First-principles data

Calculations on a-Ge24Si6Sb22Te34.6S13.4 (at.%) with HSE06 (remark: a learned potential made the glass) yield a calculated band gap excluding tail states of 1.43 eV.
Calculations on a-In2O3–Ga2O3–ZnO (32.3 mol% In2O3, 25.2 mol% Ga2O3, 42.5 mol% ZnO) with r2SCAN+rVV10 (remark: a learned potential made the glass) yield a density of 6.033 g/cm³, a Young's modulus of 102 GPa, an average number of nearest neighbors per cation of 4.91, a mean nearest-neighbour bond distance of 2.039 Å and a per-atom formation energy of -1.80 eV per atom.
Calculations on a-(TiO2)0.779(Ta2O5)0.163(PbO)0.058 with r²SCAN (remark: a learned potential made the glass) yield a static dielectric constant ε0 of 26.0.
With r2SCAN with HSE06's shift, we obtain for a-(In2O3)0.515(WO3)0.258(ZnO)0.227 (remark: a learned potential made the glass) a calculated optical band gap (Tauc) of 3.15 eV and a n (λ = 633 nm) of 2.107.
Calculations on amorphous Al55Ta31Si14 oxide with r²SCAN (remark: a learned potential made the glass) yield a ΔE_form of -3.024 eV per atom.
With r2SCAN with HSE06's shift, we obtain for a-Hf0.88Sr0.12O0.92N0.64 (remark: a learned potential made the glass) a calculated optical band gap (Tauc) of 3.41 eV and a n (λ = 633 nm) of 2.343.
With r2SCAN+rVV10, we obtain for a-(HfO2)0.471(La2O3)0.203(TiO2)0.222(Al2O3)0.105 (remark: a learned potential made the glass) a density of 6.677 g/cm³, a Young's modulus of 120 GPa, an average number of nearest neighbors per cation of 6.22, a mean nearest-neighbour bond distance of 2.192 Å and a per-atom formation energy of -3.62 eV per atom.
With r2SCAN with HSE06's shift, we obtain for a-Al2O3–SiO2–HfO2 (70.9 mol% Al2O3, 15.4 mol% SiO2, 13.7 mol% HfO2) (remark: a learned potential made the glass) a calculated optical band gap (Tauc) of 6.07 eV and a n (λ = 633 nm) of 1.703.
Calculations on a-Se90Sn10 with r²SCAN (remark: a learned potential made the glass) yield a static dielectric constant ε0 of 9.77.
With r2SCAN with HSE06's shift, we obtain for a-Ga24As34Se42 (at.%) (remark: a learned potential made the glass) a n (λ = 1550 nm) of 2.953.
With r2SCAN+rVV10, we obtain for a-Sb7Se93 (at.%) (remark: a learned potential made the glass) a density of 4.345 g/cm³, a Young's modulus of 11.9 GPa, an average atomic coordination of 2.09, a mean nearest-neighbour bond distance of 2.418 Å and a per-atom formation energy of 0.0575 eV per atom.
Calculations on a-Ge10Sb11Se79 (at.%) with r2SCAN with HSE06's shift (remark: a learned potential made the glass) yield a n (λ = 1550 nm) of 2.767.
With r2SCAN with HSE06's shift, we obtain for a-As27Se73 (at.%) (remark: a learned potential made the glass) a n (λ = 1550 nm) of 2.790.
With r2SCAN with HSE06's shift, we obtain for a-(Bi2O3)0.282(GeO2)0.064(TeO2)0.654 (remark: a learned potential made the glass) a calculated optical band gap (Tauc) of 3.55 eV and a n (λ = 633 nm) of 2.282.
With r2SCAN+D3, we obtain for a-As46Sb12Te42 (at.%) (remark: a learned potential made the glass) a ΔE_form of 0.0862 eV per atom.
Calculations on Co60Nb14B26 metallic glass (at.%) with r²SCAN (remark: a learned potential made the glass) yield a density of 8.228 g/cm³, an average atomic coordination of 11.8, a mean nearest-neighbour bond distance of 2.433 Å and a per-atom formation energy of -0.0699 eV per atom.
Calculations on amorphous Ta38Zr32Hf30 oxide with r²SCAN (remark: a learned potential made the glass) yield a static dielectric constant ε0 of 19.6.
Calculations on a-Si0.84B0.16O0.61N0.87 with r2SCAN+rVV10 (remark: a learned potential made the glass) yield a density of 2.748 g/cm³, a Young's modulus of 180 GPa, an average number of nearest neighbors per cation of 3.83, a mean nearest-neighbour bond distance of 1.671 Å and a per-atom formation energy of -1.71 eV per atom.
Calculations on amorphous Si75La19B6 oxynitride with 65% N with r2SCAN+rVV10 (remark: a learned potential made the glass) yield a density of 3.677 g/cm³, a Young's modulus of 135 GPa, an average number of nearest neighbors per cation of 4.48, a mean nearest-neighbour bond distance of 1.961 Å and a per-atom formation energy of -1.83 eV per atom.
Calculations on a-TiO2–BaO–ZrO2 (86 mol% TiO2, 8 mol% BaO, 6 mol% ZrO2) with r2SCAN+rVV10 (remark: a learned potential made the glass) yield a density of 4.228 g/cm³, a Young's modulus of 112 GPa, an average number of nearest neighbors per cation of 5.98, a mean nearest-neighbour bond distance of 2.070 Å and a per-atom formation energy of -3.36 eV per atom.
With r2SCAN+rVV10, we obtain for a-Al2O3–SiO2 (83.5 mol% Al2O3, 16.5 mol% SiO2) (remark: a learned potential made the glass) a density of 3.168 g/cm³, a Young's modulus of 160 GPa, an average number of nearest neighbors per cation of 4.55, a mean nearest-neighbour bond distance of 1.798 Å and a per-atom formation energy of -3.20 eV per atom.
With r²SCAN, we obtain for a-Si0.48Al0.34Ca0.18O0.99N0.44 (remark: a learned potential made the glass) a static dielectric constant ε0 of 8.37.
With r2SCAN+rVV10, we obtain for a-(Ga2O3)0.333(In2O3)0.333(SiO2)0.333 (remark: a learned potential made the glass) a density of 5.299 g/cm³, a Young's modulus of 97.8 GPa, an average number of nearest neighbors per cation of 4.83, a mean nearest-neighbour bond distance of 1.968 Å and a per-atom formation energy of -2.12 eV per atom.
Calculations on a-ZrO2-HfO2 (molar ratio 59:41) with r²SCAN (remark: a learned potential made the glass) yield a static dielectric constant ε0 of 22.8.
Calculations on a-Al0.37Hf0.32Zr0.31O1.15N0.45 with r2SCAN+rVV10 (remark: a learned potential made the glass) yield a density of 6.307 g/cm³, a Young's modulus of 156 GPa, an average number of nearest neighbors per cation of 5.44, a mean nearest-neighbour bond distance of 2.048 Å and a per-atom formation energy of -2.92 eV per atom.
Calculations on a-Ge36Sb18Se46 (at.%) with r²SCAN (remark: a learned potential made the glass) yield a static dielectric constant ε0 of 24.1.
With r²SCAN, we obtain for a-(ZrO2)0.693(Al2O3)0.235(Ta2O5)0.072 (remark: a learned potential made the glass) a static dielectric constant ε0 of 18.2.
With r2SCAN with HSE06's shift, we obtain for a-Ge12As30Te26S32 (at.%) (remark: a learned potential made the glass; this method failed a lab check: Tauc gap, between like materials) a calculated optical band gap (Tauc) of 1.01 eV.
With r2SCAN with HSE06's shift, we obtain for a-(SiO2)0.82(Al2O3)0.124(CaO)0.056 (remark: a learned potential made the glass) a calculated optical band gap (Tauc) of 6.98 eV and a n (λ = 633 nm) of 1.511.
With r²SCAN, we obtain for a-(In2O3)0.587(WO3)0.286(ZnO)0.127 (remark: a learned potential made the glass) a static dielectric constant ε0 of 17.2.
Calculations on a-(Al2O3)0.26(P2O5)0.187(SiO2)0.374(B2O3)0.179 with r²SCAN (remark: a learned potential made the glass) yield a static dielectric constant ε0 of 4.62.
With r²SCAN, we obtain for Co71Zr7B22 metallic glass (at.%) (remark: a learned potential made the glass) a density of 8.093 g/cm³, an average atomic coordination of 12.0, a mean nearest-neighbour bond distance of 2.444 Å and a per-atom formation energy of -0.0569 eV per atom.